formula, space group, system, method, remark, result
Zr₃VN₄, "R-3m, #166", "Co_{V}, 1 out of 4", PBEsol+DMFT, -, largest lasting moment of a d shell in the paramagnet 1.927 μB; largest instantaneous moment of a d shell 2.409 μB
Rh3CrAs4, Pm, -, PBEsol+DMFT, -, largest lasting moment of a d shell in the paramagnet 1.479 μB; largest instantaneous moment of a d shell 2.373 μB
CaNiAgGe, P4/nmm, "Ga substituting for Ge, 1 in 8", PBEsol+DMFT, -, largest lasting moment of a d shell in the paramagnet 0.076 μB; largest instantaneous moment of a d shell 0.978 μB
MnHfAs₂, "P-3m1, #164", "Si_{As} (next to 3 Hf and 3 Mn), 1 out of 16", PBEsol+DMFT, -, largest lasting moment of a d shell in the paramagnet 3.738 μB; largest instantaneous moment of a d shell 3.864 μB
Ti₂FePt₂CuAl₂, "P-4m2, #115", "Li_{Cu}, 1 out of 4", PBEsol+DMFT, -, largest lasting moment of a d shell in the paramagnet 1.436 μB; largest instantaneous moment of a d shell 2.050 μB
Fe₄Ge, -, "slab cut parallel to the (110) plane, slab thickness of about 9 Å", PBEsol+DMFT, -, largest lasting moment of a d shell in the paramagnet 2.363 μB; largest instantaneous moment of a d shell 2.639 μB
BaMnAs₂O₈, "C2/m, #12", "(100)-oriented surface, slab thickness = 4.0 Å", PBEsol+DMFT, not the ground state, largest lasting moment of a d shell in the paramagnet 1.149 μB; largest instantaneous moment of a d shell 1.970 μB
Ti₃VO₈, "Immm, #71", -, PBEsol+DMFT, -, largest lasting moment of a d shell in the paramagnet 0.938 μB; largest instantaneous moment of a d shell 1.534 μB
VMnFeGa, "F-43m, #216", "Mg_{Mn}, 1 out of 8", PBEsol+DMFT, -, largest lasting moment of a d shell in the paramagnet 1.233 μB; largest instantaneous moment of a d shell 2.231 μB
CaRuO4, I41, -, PBEsol+DMFT, -, largest lasting moment of a d shell in the paramagnet 1.267 μB; largest instantaneous moment of a d shell 1.950 μB
Sc₂NiAl₄Si₂, -, "slab cut parallel to the (001) plane, ca. 9 Å thick, in the ordered crystal's own setting, outermost Sc sites occupied by Mg", PBEsol+DMFT, -, largest lasting moment of a d shell in the paramagnet 0.000 μB; largest instantaneous moment of a d shell 0.940 μB; mass enhancement of the quasiparticles 1.012
VPd, "Pnma, #62", -, PBEsol+DMFT, -, largest lasting moment of a d shell in the paramagnet 1.096 μB; largest instantaneous moment of a d shell 2.209 μB; mass enhancement of the quasiparticles 1.996
Y2Rh2In, Immm, "(010) surface, 8.7 Å film", PBEsol+DMFT, -, largest lasting moment of a d shell in the paramagnet 0.052 μB; largest instantaneous moment of a d shell 1.192 μB; mass enhancement of the quasiparticles 1.040
TiSi2-type RuAl₂, -, -, PBEsol+DMFT, -, largest lasting moment of a d shell in the paramagnet 0.040 μB; largest instantaneous moment of a d shell 1.405 μB
iron (Fe), "P6/mmm, #191", -, PBEsol+DMFT, -, largest lasting moment of a d shell in the paramagnet 0.592 μB; largest instantaneous moment of a d shell 1.909 μB; mass enhancement of the quasiparticles 1.820
MAX-phase V₂GaC, -, "Au_{Ga}, 1 out of 8", PBEsol+DMFT, -, largest lasting moment of a d shell in the paramagnet 0.168 μB; largest instantaneous moment of a d shell 1.796 μB
TaFe4Au, F-43m, "In substituting for Au, 1 in 4", PBEsol+DMFT, -, largest lasting moment of a d shell in the paramagnet 1.329 μB; largest instantaneous moment of a d shell 2.153 μB
Ca₂FeN₂, "C2/m, #12", "C_{N} (next to 2 Fe), 1 out of 12", PBEsol+DMFT, not the ground state, largest lasting moment of a d shell in the paramagnet 2.708 μB; largest instantaneous moment of a d shell 2.957 μB
Mo₃FeAl₂C₂, "Cm, #8", -, PBEsol+DMFT, -, largest lasting moment of a d shell in the paramagnet 0.244 μB; largest instantaneous moment of a d shell 1.743 μB; mass enhancement of the quasiparticles 1.180
Sr₃HfFe₂O₉, "P-3m1, #164", -, PBEsol+DMFT, -, largest lasting moment of a d shell in the paramagnet 3.802 μB; largest instantaneous moment of a d shell 3.958 μB
FeRhPdZn, "F-43m, #216", "Mn_{Fe}, 1 out of 8", PBEsol+DMFT, -, largest lasting moment of a d shell in the paramagnet 3.925 μB; largest instantaneous moment of a d shell 4.021 μB
BiRhBr₆, "C2, #5", -, PBEsol+DMFT, -, largest lasting moment of a d shell in the paramagnet 0.000 μB; largest instantaneous moment of a d shell 1.121 μB
Co2FeSi, Fm-3m, -, PBEsol+DMFT, -, largest lasting moment of a d shell in the paramagnet 2.518 μB; largest instantaneous moment of a d shell 2.724 μB
La₂VIr₄Si₃, "P-4m2, #115", -, PBEsol+DMFT, -, largest lasting moment of a d shell in the paramagnet 0.558 μB; largest instantaneous moment of a d shell 1.891 μB